Calculated properties

Q: What does r²SCAN give for NaAlTe2 [I222]?
A: The crystal density is 3.28 g/cm^3, the formation energy ΔEcp relative to the most competing phases is 52 meV/atom and the cohesive energy per atom is 3.09 eV/atom.

Q: What does r2SCAN+U give for Ni4FeGeO8 [R3m]?
A: The crystal density is 5.76 g/cm^3, the formation energy ΔEcp relative to the most competing phases is 50 meV/atom and the Fermi-level density of states is 0.24 per eV per atom.

Task: estimate the r2SCAN+rVV10 result for Li9Fe10Se12S8 [I-4].
Answer: crystal density 3.63 g/cm^3, formation energy ΔEcp relative to the most competing phases 33 meV/atom, cohesive energy per atom 3.87 eV/atom and Fermi-level density of states 0.30 per eV per atom

Q: What does r2SCAN+rVV10 give for InBi [P42/mnm]?
A: The crystal density is 6.72 g/cm^3, the formation energy ΔEcp relative to the most competing phases is 75 meV/atom, the cohesive energy per atom is 2.56 eV/atom and the Fermi-level density of states is 0.01 per eV per atom.

Q: What does r²SCAN give for Fe2Al2Si3 [P1]?
A: The crystal density is 4.12 g/cm^3, the formation energy ΔEcp relative to the most competing phases is 63 meV/atom and the cohesive energy per atom is 4.55 eV/atom.

Q: What does r²SCAN give for Cu2CoGeS4 [I-42m]?
A: The crystal density is 4.43 g/cm^3, the formation energy ΔEcp relative to the most competing phases is -6 meV/atom and the cohesive energy per atom is 3.98 eV/atom.
In the lab, Cu2CoGeS4 (I-42m) shows a density of 4.37 g/cm³ (tetragonal, X-ray density).

Q: What does r²SCAN give for AlB2-type ScB2?
A: The crystal density is 3.67 g/cm^3, the cohesive energy per atom is 6.37 eV/atom and the Fermi-level density of states is 0.283 per eV per atom.
Experiment gives ScB2 (P6/mmm) a density of 3.665 g/cm³ (AlB2 type, calculated from lattice constants, X-ray).

Q: What does r2SCAN+rVV10 give for TaS3 [P-1]?
A: The crystal density is 6.06 g/cm^3 and the cohesive energy per atom is 5.28 eV/atom.
In the lab, TaS3 (phase not stated) shows a density of 5.959 g/cm³ (x-ray).

Task: estimate the r²SCAN result for BaAu3GaS4 [I41/acd].
Answer: crystal density 6.49 g/cm^3, formation energy ΔEcp relative to the most competing phases 70 meV/atom and cohesive energy per atom 3.81 eV/atom

Q: What does r²SCAN give for Mn12RuSn3 [Im-3m]?
A: The crystal density is 7.47 g/cm^3, the cohesive energy per atom is 3.49 eV/atom and the Fermi-level density of states is 0.502 per eV per atom.

Q: What does r2SCAN+rVV10 give for TeI2 [P42/mnm]?
A: The crystal density is 4.36 g/cm^3, the formation energy ΔEcp relative to the most competing phases is 143 meV/atom and the cohesive energy per atom is 1.77 eV/atom.

Q: What does r2SCAN+rVV10 give for Ti4Te5 [C2/c]?
A: The crystal density is 6.26 g/cm^3, the formation energy ΔEcp relative to the most competing phases is 19 meV/atom, the cohesive energy per atom is 4.42 eV/atom and the Fermi-level density of states is 0.56 per eV per atom.

Task: estimate the r²SCAN result for CoPd5Ge3 [Amm2].
Answer: crystal density 10.07 g/cm^3, formation energy ΔEcp relative to the most competing phases 66 meV/atom, cohesive energy per atom 4.48 eV/atom and Fermi-level density of states 0.17 per eV per atom

Task: estimate the r²SCAN result for MgNpTiO6 [P42nm].
Answer: crystal density 6.37 g/cm^3 and cohesive energy per atom 6.20 eV/atom

Q: What does r²SCAN give for NaIO3 [R3c]?
A: The crystal density is 4.22 g/cm^3, the formation energy ΔEcp relative to the most competing phases is 32 meV/atom and the cohesive energy per atom is 3.10 eV/atom.
When NaIO3 (orthorhombic, Pnma) is measured, the density is 4.277 g/cm³.

Task: estimate the r²SCAN result for ZnInHfN3 [Pca21].
Answer: crystal density 7.49 g/cm^3, formation energy ΔEcp relative to the most competing phases 36 meV/atom and cohesive energy per atom 4.88 eV/atom

Task: estimate the r2SCAN+rVV10 result for ZnB4Sb3 [P1].
Answer: crystal density 5.48 g/cm^3, formation energy ΔEcp relative to the most competing phases 78 meV/atom, cohesive energy per atom 4.35 eV/atom and Fermi-level density of states 0.12 per eV per atom

Task: estimate the r2SCAN+rVV10 result for C3Sb5As [P-1].
Answer: crystal density 5.59 g/cm^3, formation energy ΔEcp relative to the most competing phases 36 meV/atom, cohesive energy per atom 4.43 eV/atom and Fermi-level density of states 0.02 per eV per atom

Q: What does r²SCAN give for Mn2TcO6 [P-31m]?
A: The crystal density is 5.84 g/cm^3 and the cohesive energy per atom is 5.21 eV/atom.

Task: estimate the r2SCAN+rVV10 result for AgCu2PO4 [P2/c].
Answer: crystal density 5.39 g/cm^3, formation energy ΔEcp relative to the most competing phases 112 meV/atom and cohesive energy per atom 4.57 eV/atom

Q: What does r2SCAN+rVV10 give for Sc2SnTe5 [I4/mmm]?
A: The crystal density is 6.03 g/cm^3, the formation energy ΔEcp relative to the most competing phases is 226 meV/atom, the cohesive energy per atom is 3.80 eV/atom and the Fermi-level density of states is 0.49 per eV per atom.

Q: What does r2SCAN+rVV10 give for HfNb2O7 [I4mm]?
A: The crystal density is 6.19 g/cm^3, the formation energy ΔEcp relative to the most competing phases is 304 meV/atom and the cohesive energy per atom is 6.92 eV/atom.

Q: What does r2SCAN+U give for MnVO2 [R-3m]?
A: The crystal density is 5.45 g/cm^3 and the formation energy ΔEcp relative to the most competing phases is 66 meV/atom.

Task: estimate the LAK result for Ba4SiP4 [P-43n].
Answer: crystal density 4.07 g/cm^3 and formation energy ΔEcp relative to the most competing phases -32 meV/atom